Calculated properties

With revTPSS, we obtain for Hg₅SSeTe₃ [No. 160] a theoretical band gap of 0.00 eV.
With DFT-HSE06, we obtain for TaNb intermetallic [No. 129] a theoretical band gap of 0.00 eV.
With DFT-PBEsol, we obtain for PtFe₆Ni₇ intermetallic [No. 123] (under 4.5 GPa) a net moment of 1.41 μB/atom.
With DFT (LDA), we obtain for indium gallium phosphide (InGa₄P₅) [No. 8] (using the InGa₄As₅ cell parameters) a theoretical band gap of 0.41 eV.
With DFT-HSE06, we obtain for TiMo2Al2 [P4/mbm] (-2.4% biaxial strain in the (110) plane) a density of states within about 0.2 eV of the Fermi level of 0.173 states/eV per atom, an energy relative to the unstrained cell of 23.34 meV/atom and a mean in-plane stress, positive in tension of -10.51 GPa.
With SevenNet-0 (machine-learned potential), we obtain for Fe₅Al₂ intermetallic [No. 166] a bulk modulus of 141 GPa.
Calculations on CdH₂F₄ [No. 70] with PET-MAD-S 1.6 (machine-learned potential) yield a bulk modulus of 71 GPa.
Calculations on TaNb₃As₄Se₄ [No. 5] (under 10 GPa) with HSEsol yield a density of states within about 0.4 eV of the Fermi level of 0.410 states/eV per atom.
With PET-MAD-S 1.6 (machine-learned potential), we obtain for Hg₃HfSe₂Br₆ [No. 14] an elastic Debye temperature of 127.3 K.
With PET-OMat-S (machine-learned potential), we obtain for Mn₈Ga intermetallic [No. 139] an energy of formation of -0.02 eV/atom.
With evGW0@r2SCAN, we obtain for Sn₄TeS₇ [No. 156] (biaxially strained by +3% in the (0001) plane, cell otherwise fixed) a theoretical band gap of 1.81 eV.
Calculations on strontium scandium antimonide (SrScSb) [No. 139] with DFT-r2SCAN yield a density of states within about 0.2 eV of the Fermi level of 1.107 states/eV per atom.